Simulation summary

- single Cl atom inserted into amorphous TiN, in one cell, at the highest saddle of the easiest endless path, with nearby atoms Ti 2.34, Ti 2.39, Ti 2.44, N 2.55, N 2.60, Ti 2.62, N 2.68, Ti 2.97 Å away, without zero-point energy: PBEsol on rescaled r2SCAN geometries (remark: not checked against measurements; one hop may have a higher saddle; an unconverged hop may be higher; for H in metallic glasses such barriers are mostly above the measured ones; a learned potential made the glass) E_a,perm (per atom, vs. Cl2 gas) 1.84 eV
- an extra S atom in amorphous Ta36Si14N50, mean over cells, without zero-point energy: PBEsol on rescaled r2SCAN geometries (remark: not checked against measurements; a cell of the glass isn't fully settled; the settled glass's own saddles weren't calculated, which makes the barrier unsure; leaves out a cell with no converged saddle; for H in metallic glasses such barriers are mostly above the measured ones; a learned potential made the glass) activation energy Q_p for permeation from gaseous triplet S2 on a per-atom basis 1.79 eV